α-cristobalite SiO2(101) with 4.9 single silanols per nm², C atom (in C12H14O3Y; bonded to 3 H and C; one of 2 alike) of the adsorbed product of the step O-Y(MeCp)2* + O3 → O-Y(MeCp)(MeCpO3)* (earlier: Y(MeCp)3 binds at O-H and loses MeCp as MeCpH), coverage 0.61 per nm² / r²SCAN ΔSCF on r²SCAN+rVV10 geometries (remark: not checked against measurements; the product may have lower forms) / core-level C 1s binding-energy shift (relative to C bonded to 3 H and C in gaseous Y(MeCp)3) -0.46 eV / initial-state part of the C 1s shift (relative to C bonded to 3 H and C in gaseous Y(MeCp)3) 0.02 eV / final-state (screening) part of the C 1s shift (relative to C bonded to 3 H and C in gaseous Y(MeCp)3) -0.48 eV
amorphous Al2O3 with 7.2 OH per nm², C atom (bonded to 3 H and Hf) of intact adsorbed Hf(MeCp)2Me(OMe), coverage 0.45 per nm² / r²SCAN ΔSCF on r²SCAN+rVV10 geometries (remark: not checked against measurements; one small patch, and a learned potential made the glass; the surface is metastable, as it has a lower form; a bond of the surface opens) / core-level C 1s binding-energy shift (relative to C bonded to 3 H and Hf in gaseous Hf(MeCp)2Me(OMe)) -0.47 eV / initial-state part of the C 1s shift (relative to C bonded to 3 H and Hf in gaseous Hf(MeCp)2Me(OMe)) 0.16 eV / final-state (screening) part of the C 1s shift (relative to C bonded to 3 H and Hf in gaseous Hf(MeCp)2Me(OMe)) -0.63 eV
clean (111) facet of bixbyite-structured In2O3, C atom (bonded to 3 H and C) of intact adsorbed EtSH, coverage 0.56 per nm² / PBEsol ΔSCF on r²SCAN+rVV10 geometries (remark: not checked against measurements; at best metastable, as a reacted form is lower) / C 1s core-level shift vs. C bonded to 3 H and C in gaseous EtSH -0.38 eV
bare, distorted (100) surface of cubic TaN, C atom (bonded to H and 2 C, and to Ta of the surface; C-C 1.49 Å, C-surface Ta 2.29 Å; one of 2 alike) of intact adsorbed benzene, coverage 0.65 per nm² / r²SCAN ΔSCF on r²SCAN+rVV10 geometries (remark: not checked against measurements; the thin slab distorts; the surface is metastable, as it has a lower form; the slab is probably too thin, so it may be 0.4 eV off) / core-level C 1s binding-energy shift (relative to C bonded to H and 2 C in gaseous C6H6, after adding the adsorbate-free surface's work function) -2.85 eV / initial-state part of the C 1s shift (relative to C bonded to H and 2 C in gaseous C6H6, after adding the adsorbate-free surface's work function) -0.41 eV / final-state (screening) part of the C 1s shift (relative to C bonded to H and 2 C in gaseous C6H6, after adding the adsorbate-free surface's work function) -2.44 eV
4H-silicon carbide, defect pair of N in an interstitial position and Ti at the Si position, 4H polytype, charge -1, on the Si site with 4 C at 1.88 to 1.89 Å and the C site with 4 Si at 1.88 to 1.90 Å, atom: C with 1 N at 1.38 Å, 2 Si at 1.79 Å and 1 Ti at 2.06 Å, 1.4 Å from the defect / r²SCAN ΔSCF (remark: such values missed their lab check) / C 1s XPS chemical shift vs. the equivalent site in the defect-free crystal -0.95 eV / C 1s XPS chemical shift vs. the mean of all carbon sites in the defect-free crystal -0.97 eV / initial-state term of ΔEB(C 1s) (defective minus perfect crystal, same site) -0.93 eV / core-hole screening component of the carbon 1s XPS chemical shift vs. the same crystallographic site in the defect-free crystal -0.02 eV
bare (0001)-oriented β-Si3N4 surface, C atom (bonded to 3 H and C; 3.5 Å above the adsorbate-free surface's top heavy atom; one of 3 alike) of intact adsorbed Si(OEt)4, coverage 0.67 per nm² / HSE06 ΔSCF on r²SCAN+rVV10 geometries (remark: not checked against measurements; the surface is metastable, as it has a lower form; partly dissociated, with a bond stretched by over 18%) / C 1s binding energy shift vs. C bonded to 3 H and C in gas-phase TEOS 0.36 eV
NiSi(010) (clean surface, Pnma indexing, b = shortest axis), C atom (bonded to 3 H and C; one of 2 alike) of intact adsorbed iPrOH, coverage 0.89 per nm² / RPBE ΔSCF on r²SCAN+rVV10 geometries (remark: not checked against measurements; the thin slab distorts; the surface is metastable, as it has a lower form; the hole is probably overscreened in this small cell) / core-level C 1s binding-energy shift (relative to C bonded to 3 H and C in gaseous iPrOH, a mean over 2 such atoms, after adding the adsorbate-free surface's work function) -0.54 eV
pristine (-111) facet of m-HfO2, C atom (bonded to 3 H and N, and to Hf of the surface) of intact adsorbed ZrCp(NMe2)3, coverage 0.76 per nm² / PBEsol ΔSCF on r²SCAN+rVV10 geometries (remark: not checked against measurements) / C 1s binding energy shift with respect to C bound to 3 H and one N in gas-phase CpZr(NMe2)3 0.07 eV
bare (100) face of TiN, C atom (bonded to 2 H, C and Si) of intact adsorbed Si(nPr)(OMe)3, coverage 0.56 per nm² / PBEsol ΔSCF on r²SCAN+rVV10 geometries (remark: not checked against measurements; the hole is probably overscreened in this small cell) / core-level C 1s binding-energy shift (relative to C bonded to 2 H, C and Si in gaseous Si(nPr)(OMe)3, after adding the adsorbate-free surface's work function) -1.65 eV
F–Si(100)(2×1) with one Si–F bond per dimer atom, C atom (bonded to 3 H and Al; C-Al 1.95 Å) of intact adsorbed AlMe3, coverage 0.85 per nm² / r²SCAN ΔSCF on r²SCAN+rVV10 geometries (remark: not checked against measurements; at best metastable, as a reacted form is lower) / C 1s CLS (reference: C bonded to 3 H and Al in TMAl gas) -1.01 eV / initial-state contribution to the C 1s core-level shift relative to C bonded to 3 H and Al in gas-phase AlMe3 0.04 eV / final-state effect on the carbon 1s binding-energy shift relative to carbon bonded to 3 H and Al in gas-phase TMA -1.05 eV
bare (110) face of InP, C atom (in C6H18HfN3; bonded to 3 H and N; one of 6 alike) of the adsorbed product of the step Hf(NMe2)4 → Hf(NMe2)3* + NMe2*, coverage 0.68 per nm² / r²SCAN ΔSCF on r²SCAN+rVV10 geometries (remark: not checked against measurements; the product may have lower forms) / C 1s core-level shift (CLS) vs. C bonded to 3 H and N in gas-phase TDMAH, averaged over 8 such atoms 0.03 eV / ΔBE_initial(C 1s) vs. C bonded to 3 H and N in gas-phase Hf(NMe2)4, 8-atom mean 1.23 eV / screening contribution to the C 1s CLS relative to gas-phase TDMAHf (C bonded to 3 H and N, averaged over 8 such atoms) -1.20 eV
bare (10-10) face of GaN, C atom (bonded to 2 H, C and S) of intact adsorbed EtSH, coverage 1.01 per nm² / PBEsol ΔSCF on r²SCAN+rVV10 geometries (remark: not checked against measurements; at best metastable, as a reacted form is lower) / CLS of C 1s relative to C bonded to 2 H, C and S in ethanethiol vapour -0.54 eV
anatase TiO2(001) hydroxylated to 4.7 terminal OH groups/nm², C atom (bonded to H, O and C, and to O of the surface) of intact adsorbed butanal, coverage 0.78 per nm² / PBEsol ΔSCF on r²SCAN+rVV10 geometries (remark: not checked against measurements; the real surface's full reconstruction is left out; at best metastable, as a reacted form is lower; a bond of the surface opens) / core-level C 1s binding-energy shift (relative to C bonded to H, O and C in gaseous butanal) -0.02 eV
bare Ir(111) surface, C atom (in C4H12N2Si; bonded to 3 H and N; one of 4 alike) of reacted SiH2(NMe2)2 (split into C4H12N2Si (on Ir) and 2 × H (on Ir)), coverage 0.98 per nm² / RPBE ΔSCF on r²SCAN+rVV10 geometries (remark: not checked against measurements; other products may be lower; the hole is probably overscreened in this small cell; a charge-transfer final state, so the main line may lie higher) / core-level C 1s binding-energy shift (relative to C bonded to 3 H and N in gaseous SiH2(NMe2)2, after adding the adsorbate-free surface's work function) -0.09 eV
(10-10)-oriented AlN whose outermost Al atoms each carry one OH and whose outermost N atoms each carry one H, C atom (in C6H18HfN3; bonded to 3 H and N; one of 6 alike) of the adsorbed product of the step O-H* + Hf(NMe2)4 → O-Hf(NMe2)3* + HNMe2, coverage 1.08 per nm² / HSE06 ΔSCF on r²SCAN+rVV10 geometries (remark: not checked against measurements; the surface is metastable, as it has a lower form; the product may have lower forms) / C 1s core-level shift (CLS) vs. C bonded to 3 H and N in gas-phase TDMAH, averaged over 8 such atoms -1.10 eV
bare Cu(111) surface, C atom (bonded to H, 2 C and Sc, and to Cu of the surface) of intact adsorbed ScCp3, coverage 1.14 per nm² / r²SCAN ΔSCF on r²SCAN+rVV10 geometries (remark: not checked against measurements; partly dissociated, with a bond stretched by over 18%) / core-level C 1s binding-energy shift (relative to C bonded to H, 2 C and Sc in gaseous ScCp3, after adding the adsorbate-free surface's work function) -0.61 eV / initial-state part of the C 1s shift (relative to C bonded to H, 2 C and Sc in gaseous ScCp3, after adding the adsorbate-free surface's work function) 1.94 eV / final-state (screening) part of the C 1s shift (relative to C bonded to H, 2 C and Sc in gaseous ScCp3, after adding the adsorbate-free surface's work function) -2.55 eV
bare wurtzite ZnO(10-10), C atom (in C4H12HfN2; bonded to 3 H and N; C-N 1.46 Å) of the adsorbed product of the step Hf(NMe2)3* → Hf(NMe2)2* + NMe2* (earlier: Hf(NMe2)4 dissociates at its bond to NMe2), coverage 0.75 per nm² / HSE06 ΔSCF on r²SCAN+rVV10 geometries (remark: not checked against measurements; bonds had lengthened beforehand, which the equation doesn't show; the product may have lower forms) / C 1s core-level shift (CLS) vs. C bonded to 3 H and N in gas-phase TDMAH, averaged over 8 such atoms 0.29 eV
Mo(110), with half a layer of O in threefold hollows (2×1), C atom (bonded to 3 F and C; one of 2 alike) of intact adsorbed hexafluoroacetylacetone (enol), coverage 0.89 per nm² / r²SCAN ΔSCF on r²SCAN+rVV10 geometries (remark: not checked against measurements; at best metastable, as a reacted form is lower) / core-level C 1s binding-energy shift (relative to C bonded to 3 F and C in gaseous Hhfac, a mean over 2 such atoms, after adding the adsorbate-free surface's work function) -2.15 eV / initial-state part of the C 1s shift (relative to C bonded to 3 F and C in gaseous Hhfac, a mean over 2 such atoms, after adding the adsorbate-free surface's work function) -0.05 eV / final-state (screening) part of the C 1s shift (relative to C bonded to 3 F and C in gaseous Hhfac, a mean over 2 such atoms, after adding the adsorbate-free surface's work function) -2.10 eV
gaseous phenol, C atom (bonded to H and 2 C; the 3rd highest in binding energy of 3 such), isolated molecule / all-electron r²SCAN ΔSCF on r²SCAN+rVV10 geometries / C 1s binding energy shift relative to C bonded to 4 H in gas-phase CH4 -0.82 eV
Ru(0001)-(2×2) with 0.25 ML of O in hcp sites, C atom (bonded to 3 H and Si) of intact adsorbed SiMeCl3, coverage 0.99 per nm² / RPBE ΔSCF on r²SCAN+rVV10 geometries (remark: not checked against measurements; at best metastable, as a reacted form is lower) / core-level C 1s binding-energy shift (relative to C bonded to 3 H and Si in gaseous SiMeCl3, after adding the adsorbate-free surface's work function) -1.00 eV
hydroxylated hexagonal La2O3(0001), with 10.0 OH per nm², C atom (in C8H20N2OTa; bonded to 2 H, N and C; one of 2 alike) of the adsorbed product of the step O-Ta(NtBu)(NEt2)2* + H2O → O-Ta(NtBu)(NEt2)(OH)* + HNEt2 (earlier: Ta(NtBu)(NEt2)3 binds at O-H and loses NEt2 as HNEt2), coverage 0.83 per nm² / PBEsol ΔSCF on r²SCAN+rVV10 geometries (remark: not checked against measurements; one of several forms of this termination; the surface is metastable, as it has a lower form; the product may have lower forms; a little less sure, as it converged slowly) / core-level C 1s binding-energy shift (relative to C bonded to 2 H, N and C in gaseous Ta(NtBu)(NEt2)3, a mean over 6 such atoms) -1.45 eV
bare Ge(100), with buckled dimers (p(2×2)), C atom (in C2H5; bonded to 3 H and C) of reacted GaEt3 (split into C4H10Ga (on Ge) and C2H5 (on Ge)), coverage 0.78 per nm² / PBEsol ΔSCF on r²SCAN+rVV10 geometries (remark: not checked against measurements; other products may be lower) / carbon 1s core-electron binding energy shift (ΔCEBE) relative to the C site bonded to 3 H and one C in gaseous Ga(C2H5)3 -1.05 eV
hydroxylated monoclinic ZrO2(-111), with 4.5 bridging OH per nm², C atom (bonded to 3 H and O; one of 4 alike) of intact adsorbed Hf(OMe)4, coverage 0.75 per nm² / r²SCAN ΔSCF on r²SCAN+rVV10 geometries (remark: not checked against measurements; a bond of the surface opens) / C 1s binding energy shift relative to C bonded to 3 H and O in gas-phase Hf(OMe)4 -0.70 eV / initial-state part of the C 1s shift (relative to C bonded to 3 H and O in gaseous Hf(OMe)4) 0.21 eV / final-state (screening) part of the C 1s shift (relative to C bonded to 3 H and O in gaseous Hf(OMe)4) -0.91 eV
bare Al(111) surface, C atom (in C6H5CoO; bonded to H, 2 C and Co; one of 5 alike) of the adsorbed product of the step CoCp(CO)2 → Co(C5H5)(CO)* + CO*, coverage 0.91 per nm² / r²SCAN ΔSCF on r²SCAN+rVV10 geometries (remark: not checked against measurements; the product may have lower forms; a charge-transfer final state, so the main line may lie higher) / core-level C 1s binding-energy shift (relative to C bonded to H, 2 C and Co in gaseous CoCp(CO)2, after adding the adsorbate-free surface's work function) -1.87 eV / final-state (screening) part of the C 1s shift (relative to C bonded to H, 2 C and Co in gaseous CoCp(CO)2, after adding the adsorbate-free surface's work function) -2.26 eV
cubic diamond (carbon), defect pair of substitutional Mg and substitutional Al, charge -1, atom: C with 3 C at 1.51 to 1.52 Å and 1 Al at 1.87 Å, 1.9 Å from the defect / HSE06 ΔSCF on r²SCAN geometries (remark: such values missed their lab check; one k-point can split like atoms by about 0.3 eV) / C 1s binding energy shift with respect to the pristine bulk -3.29 eV
bare (100) face of MgO, C atom (bonded to 3 H and N; one of 8 alike) of intact adsorbed Zr(NMe2)4, coverage 0.71 per nm² / HSE06 ΔSCF on r²SCAN+rVV10 geometries (remark: not checked against measurements) / C 1s CLS relative to gas-phase Zr(NMe2)4 reference (C bonded to 3 H and N, mean over 8 atoms) -0.85 eV
bare Pt(111) surface, C atom (bonded to N and 2 C, and to Pt of the surface) of intact adsorbed aniline, coverage 0.94 per nm² / RPBE ΔSCF on r²SCAN+rVV10 geometries (remark: not checked against measurements) / core-level C 1s binding-energy shift (relative to C bonded to N and 2 C in gaseous aniline, after adding the adsorbate-free surface's work function) -0.19 eV
GaAs(100)-(2×2), ending in As dimers with one H each, C atom (in C5H16NSi, which has no bond to the surface; bonded to 3 H and Si; C-Si 1.85 Å; one of 2 alike) of reacted SiMe3(NMe2) (turned into C5H16NSi (with H from the slab, with no bond to the surface)), coverage 0.78 per nm² / PBEsol ΔSCF on r²SCAN+rVV10 geometries (remark: not checked against measurements; other products may be lower) / ΔBE(C 1s) vs. C bonded to 3 H and 1 Si in Me3SiNMe2(g) -0.02 eV
bare (110) face of RuAl, C atom (bonded to H, C and 2 Co, and to Al of the surface) of intact adsorbed dicobalt hexacarbonyl tert-butylacetylene, coverage 1.00 per nm² / r²SCAN ΔSCF on r²SCAN+rVV10 geometries (remark: not checked against measurements; partly dissociated, with a bond stretched by over 18%; at best metastable, as a reacted form is lower) / core-level C 1s binding-energy shift (relative to C bonded to H, C and 2 Co in gaseous CCTBA, after adding the adsorbate-free surface's work function) -1.54 eV / initial-state part of the C 1s shift (relative to C bonded to H, C and 2 Co in gaseous CCTBA, after adding the adsorbate-free surface's work function) 0.74 eV / final-state (screening) part of the C 1s shift (relative to C bonded to H, C and 2 Co in gaseous CCTBA, after adding the adsorbate-free surface's work function) -2.28 eV